## ordered Ga<sub>0.2</sub>Al<sub>0.8</sub>N [I-4, #82], under 10 GPa
rMS-RPBEl results
computed smallest direct gap: 3.940 eV

## BaSi [Cmcm, #63]
GGA-PBEsol results
lowest optical phonon at the zone centre (negative if imaginary): 74.09 cm⁻¹